With TASK on r2SCAN geometries, we obtain for BAs (F-43m) with O on 3.12% of the As sites (1.1×10²¹ cm⁻³) (periodic array of neutral dopants, at the undoped r2SCAN lattice, site symmetry mm2, no spin-orbit coupling) (remark: not checked against measurements; another form is close in energy, and other methods may prefer it; one dopant per cell can't show mixed charge states) a number of free charge carriers in the host bands per impurity atom of 0.00.
Calculations on 3C-SiC:Tl (F-43m, [Tl] = 1.5×10²¹ cm⁻³, 3.12% of C sites) (regularly spaced neutral dopants, constrained to the pristine r2SCAN cell, no SO coupling) with r2SCAN (remark: not checked against measurements; one dopant per cell can't show mixed charge states) yield a number of free charge carriers in the host bands per impurity atom of 0.00.
Calculations on Sn:MgZnO₂ (Pmc2₁) at [Sn] = 6.6×10²⁰ cm⁻³, i.e. 3.12% of the Zn sites (ordered alloy supercell, periodic charge-neutral doping, pristine r2SCAN lattice constants, SOC not included) with LAK on r2SCAN geometries (remark: not checked against measurements; one dopant per cell can't show mixed charge states) yield a number of free charge carriers in the host bands per impurity atom of 0.00.
With HSE06 on r2SCAN geometries, we obtain for AlN (P63mc) with C on 2.78% of the Al sites (1.3×10²¹ cm⁻³) (periodic array of neutral dopants, at the undoped r2SCAN lattice, site symmetry m, no spin-orbit coupling) (remark: not checked against measurements; one dopant per cell can't show mixed charge states) a number of free charge carriers in the host bands per impurity atom of 0.00.
With TASK on r2SCAN geometries, we obtain for Mg-doped 4H-SiC (P6₃mc, 1.3×10²¹ cm⁻³, 2.78% of C sites substituted) (periodic array of neutral dopants, site beside 4 Si (quasi-cubic), at the undoped r2SCAN lattice, site symmetry 1, no spin-orbit coupling) (remark: not checked against measurements; another form is close in energy, and other methods may prefer it; one dopant per cell can't show mixed charge states) a number of free charge carriers in the host bands per impurity atom of 0.00.
Calculations on 2H-MoTe₂ (space group P63/mmc) with W replacing 4.17% of the Mo atoms (5.4×10²⁰ cm⁻³) (periodically doped bulk layered solid, neutral dopants, cell held at the pristine r2SCAN+rVV10 size and shape, no spin-orbit interaction) with TASK on r2SCAN+rVV10 geometries (remark: not checked against measurements) yield a number of free charge carriers in the host bands per impurity atom of 0.00.
With r2SCAN, we obtain for F-43m InAs containing 5.6×10²⁰ cm⁻³ of Al_In defects (3.12% of In sites) (ordered neutral dopants, r2SCAN+rVV10 lattice parameters of the pristine host, spin-orbit coupling neglected) (remark: not checked against measurements) a number of free charge carriers in the host bands per impurity atom of 0.00.
With TASK on r2SCAN+rVV10 geometries, we obtain for 2H-WS2 (P63/mmc) with Te on 6.25% of the S sites (2.3×10²¹ cm⁻³) (bulk layered crystal, periodic array of neutral dopants, at the undoped r2SCAN+rVV10 lattice, no spin-orbit coupling) (remark: not checked against measurements) a number of free charge carriers in the host bands per impurity atom of 0.00.
Calculations on 2H-MoS₂ (space group P63/mmc) with W replacing 4.17% of the Mo atoms (7.7×10²⁰ cm⁻³) (periodically doped bulk layered solid, neutral dopants, cell held at the pristine r2SCAN+rVV10 size and shape, no spin-orbit interaction) with LAK on r2SCAN+rVV10 geometries (remark: not checked against measurements) yield a number of free charge carriers in the host bands per impurity atom of 0.00.
Calculations on Mn-substituted InGaZnO₄ (R3m, 11.1% of the In sublattice, 1.4×10²¹ cm⁻³) (layered Ga/Zn ordering, periodically repeated neutral impurities, r2SCAN lattice of the pure host crystal, spin-orbit coupling not included) with TASK on r2SCAN geometries (remark: not checked against measurements; one dopant per cell can't show mixed charge states) yield a number of free charge carriers in the host bands per impurity atom of 0.00.
With r2SCAN, we obtain for rutile GeO₂ (P42/mnm) with a 6.25% Si fraction on the Ge sublattice (2.2×10²¹ cm⁻³) (regularly spaced neutral dopants, constrained to the pristine r2SCAN cell, no SO coupling) (remark: not checked against measurements) a number of free charge carriers in the host bands per impurity atom of 0.00.
Calculations on HfS2 (P-3m1) with Re on 11.1% of the Hf sites (1.7×10²¹ cm⁻³) (bulk layered crystal, periodic array of neutral dopants, at the undoped r2SCAN+rVV10 lattice, no spin-orbit coupling) with HSE06 on r2SCAN+rVV10 geometries (remark: not checked against measurements; one dopant per cell can't show mixed charge states) yield a number of free charge carriers in the host bands per impurity atom of 0.00.